With r2SCAN, from the optical spectrum, we obtain for Mo3Si4 in I4/mmm a plasma frequency ωp of the free electrons of 2.43 eV.
Calculations on CaCu2SnGeTe4 in R3m with derived from perturbation theory for the dielectric response (r2SCAN) yield a largest principal refractive index of 4.80 and a ⟨Z*⟩(Sn) of 5.05 e.
Calculations on the (101) Zn2SnP2Te surface in I-4m2 with r2SCAN+rVV10 yield a γ_surf of 0.80 J/m2.
Calculations on PoTe in Fm-3m with r2SCAN+rVV10 yield a G of 6 GPa and a tensile modulus of 16 GPa.
With HSE, we obtain for Ba2WO5 in Pnma a heat of formation of -2.73 eV per atom.
With r2SCAN+U, we obtain for Mg2NiO4 in Imma a G of 70 GPa and a tensile modulus of 184 GPa.
Calculations on RaThHg2Tl2 in P-6m2 with GGA-PBEsol yield a G of 22 GPa and a tensile modulus of 57 GPa.
Calculations on CH in R-3m with HSE yield a theoretical smallest valence-to-conduction band separation at the same k-point of 4.74 eV.
With HSEsol, we obtain for MgCd5Si6P12 in P1 a magnetic moment of 0.00 μB/atom.
With r²SCAN, we obtain for La2ZrTiO4N2 in P2_1 a heat of formation of -3.01 eV per atom.
Calculations on theta-CuGa2 in P4/mmm with r2SCAN+rVV10 yield a calculated density of 7.50 g/cm^3, an energy above the convex hull of competing phases of 14 meV atom⁻¹, an atomization energy per atom of 3.49 eV per atom and an electronic density of states at the Fermi level N(EF) of 0.23 per eV per atom.
With r²SCAN, we obtain for LiAlSiS4 in Pc an inverse absorption coefficient α⁻¹ at 30.4 nm from time-dependent density functional theory of 398.0 nm, an inverse absorption coefficient α⁻¹ at 58.4 nm from time-dependent density functional theory of 22.5 nm, a 30.4 nm reflectivity calculated with time-dependent DFT of 0.19 %, a 58.4 nm reflectivity calculated with time-dependent DFT of 8.1 % and an optical penetration depth at 30.4 nm divided by that at 58.4 nm of 17.7.
With r2SCAN+rVV10, we obtain for cassiterite (SnO2) a calculated density of 6.95 g/cm^3, an energy above the convex hull of competing phases of -548 meV atom⁻¹ and an atomization energy per atom of 5.01 eV per atom. Experimentally, it has a density of 6.95 g/cm³ (cassiterite, single crystal) and a cohesive energy of 1381.1 kJ/mol (atomisation enthalpy at 298 K).
Calculations on ZrTiNb2O6N2 in P-1 with r²SCAN yield a G of 57 GPa and a tensile modulus of 154 GPa.
Calculations on CuGe2P3 in Imm2 with r2SCAN+rVV10 yield a magnetic moment of 0.00 μB/atom.
Calculations on Ca7Si16O39 in P-3 with r²SCAN yield a calculated density of 2.37 g/cm^3, an energy above the convex hull of competing phases of 78 meV atom⁻¹ and an atomization energy per atom of 6.31 eV per atom.